Simulation summary

As2BiPt2Sb [P21] | TPSS (remark: doubtful: it includes the strain energy of another functional's geometry) | ΔH_mix relative to PtSbAs (P213) and PtBiAs (P213): 7.551 meV per atom